First-principles data

formula, case, functional, remark, result
antiparallel bilayer of CdI2-type ZnBr2 on ZrSe2 in AbC CbA stacking, "site letters run upward, cations lowercase and anions uppercase, layers constrained to equal in-plane lattice constants", optB86b-vdW, not checked against measurements, potential step (top vacuum minus bottom vacuum) 130.7 mV
bilayer of boron phosphide on WSSe (Se-W-S from the bottom) midway between AbA Bc and AbA Ca stacking, "site letters run upward, cations lowercase and anions uppercase, layers constrained to equal in-plane lattice constants", optB86b-vdW, not checked against measurements, potential step (top vacuum minus bottom vacuum) -572.6 mV
a bilayer of H-WSTe (S-W-Te from the bottom) in AbA CaC stacking, "sites lettered from the bottom, anions in capitals", optB86b-vdW, "not checked against measurements; rough, as the gap is nearly or fully closed", potential step (top vacuum minus bottom vacuum) 2645.0 mV; interlayer shear mode of rigid layers 12.4 1/cm; layer-breathing phonon frequency with the layers treated as rigid 25.2 1/cm
"ZrSSe(Se-Zr-S)/ZrSe2 in AbC AbC stacking, ZrSSe on top and its atoms listed from the bottom", "site letters run upward, cations lowercase and anions uppercase, layers constrained to equal in-plane lattice constants", rev-vdW-DF2, not checked against measurements, potential step (top vacuum minus bottom vacuum) 52.2 mV; interlayer shear mode of rigid layers 19.8 1/cm; layer-breathing phonon frequency with the layers treated as rigid 35.8 1/cm
parallel bilayer of H-WTe2 on ZrS2 midway between AbC AbA and AbC BcB stacking, "site letters run upward, cations lowercase and anions uppercase, layers constrained to equal in-plane lattice constants", HSE06-D3(BJ) on r2SCAN+rVV10 geometries, "not checked against measurements; rough, as the gap is nearly or fully closed", potential step (top vacuum minus bottom vacuum) 177.5 mV
bilayer of GaSe-type GaInS2 (S-Ga-In-S from the bottom) on GaSe-type GaInS2 (S-In-Ga-S from the bottom) in AbbA BccB stacking, "registry given bottom first, anions in caps", HSE06-D3(BJ) on r2SCAN+rVV10 geometries, not checked against measurements, potential step (top vacuum minus bottom vacuum) 4.3 mV
"ZrSSe(Se-Zr-S)/SnS2 in AbC AbC stacking, ZrSSe on top and its atoms listed from the bottom", "site letters run upward, cations lowercase and anions uppercase, layers constrained to equal in-plane lattice constants", optB86b-vdW, not checked against measurements, potential step (top vacuum minus bottom vacuum) 68.6 mV; interlayer shear mode of rigid layers 20.9 1/cm; layer-breathing phonon frequency with the layers treated as rigid 34.4 1/cm
bilayer of GaSe-type GaInS2 (S-Ga-In-S from the bottom) on SnSe2 in AbC AccA stacking, "site letters run upward, cations lowercase and anions uppercase, layers constrained to equal in-plane lattice constants", HSE06-D3(BJ) on r2SCAN+rVV10 geometries, not checked against measurements, potential step (top vacuum minus bottom vacuum) -351.1 mV
bilayer of H-MoSeTe (Se-Mo-Te from the bottom) on H-MoSeTe (Te-Mo-Se from the bottom) in AbA BcB stacking, "registry given bottom first, anions in caps", optB86b-vdW, not checked against measurements, potential step (top vacuum minus bottom vacuum) -72.5 mV; interlayer shear mode of rigid layers 17.1 1/cm; layer-breathing phonon frequency with the layers treated as rigid 28.1 1/cm; energy separation of the two uppermost valence bands at the K point 74 meV; atom-averaged electrostatic potential of the upper layer minus that of the lower layer -70.6 mV
"monolayer InS (GaSe type) on monolayer ZrSe2, parallel-stacked, AbC AbbA", "site letters run upward, cations lowercase and anions uppercase, layers constrained to equal in-plane lattice constants", rev-vdW-DF2, not checked against measurements, potential step (top vacuum minus bottom vacuum) -25.1 mV; interlayer shear mode of rigid layers 16.9 1/cm; layer-breathing phonon frequency with the layers treated as rigid 29.6 1/cm
2L ZnBr2 (CdI2-type) in antiparallel AbC AcB stacking, "registry given bottom first, anions in caps", HSE06-D3(BJ) on r2SCAN+rVV10 geometries, not checked against measurements, potential step (top vacuum minus bottom vacuum) 0.9 mV
bilayer of GaSe-type Ga2SSe (S-Ga-Ga-Se from the bottom) on HfS2 midway between AbC AbbA and AbC BccB stacking, "site letters run upward, cations lowercase and anions uppercase, layers constrained to equal in-plane lattice constants", HSE06-D3(BJ) on r2SCAN+rVV10 geometries, not checked against measurements, potential step (top vacuum minus bottom vacuum) 216.2 mV
parallel bilayer of H-WTe2 on GaS in AbbA BcB stacking, "site letters run upward, cations lowercase and anions uppercase, layers constrained to equal in-plane lattice constants", rev-vdW-DF2, not checked against measurements, potential step (top vacuum minus bottom vacuum) -17.4 mV; interlayer shear mode of rigid layers 12.9 1/cm; layer-breathing phonon frequency with the layers treated as rigid 25.8 1/cm
PtSe2-supported SnSSe layer (Se-Sn-S upward) in AbC AcB registry, "site letters run upward, cations lowercase and anions uppercase, layers constrained to equal in-plane lattice constants", optB86b-vdW, not checked against measurements, potential step (top vacuum minus bottom vacuum) -117.1 mV; interlayer shear mode of rigid layers 16.0 1/cm; layer-breathing phonon frequency with the layers treated as rigid 25.3 1/cm
parallel bilayer of H-WTe2 on SnS2 midway between AbC AbA and AbC BcB stacking, "site letters run upward, cations lowercase and anions uppercase, layers constrained to equal in-plane lattice constants", HSE06-D3(BJ) on r2SCAN+rVV10 geometries, not checked against measurements; rough at this method's coarser settings, potential step (top vacuum minus bottom vacuum) 46.4 mV
bilayer of GaSe-type Ga2SeTe (Te-Ga-Ga-Se from the bottom) on SnSe2 in AbC AccA stacking, "site letters run upward, cations lowercase and anions uppercase, layers constrained to equal in-plane lattice constants", rev-vdW-DF2, "not checked against measurements; rough, as the gap is nearly or fully closed", potential step (top vacuum minus bottom vacuum) 74.4 mV; interlayer shear mode of rigid layers 16.0 1/cm; layer-breathing phonon frequency with the layers treated as rigid 25.3 1/cm